Computed values

With optB88-vdW//rev-vdW-DF2, we obtain for the reaction cyclo[CCHCH(O)CHCH]* + O* → cyclo[CCCHCH(O)CH]* + OH* on Rh(100) (remark: the same calculation in rev-vdW-DF2 missed its lab check) an Ea relative to separately adsorbed reactants of 1.22 eV.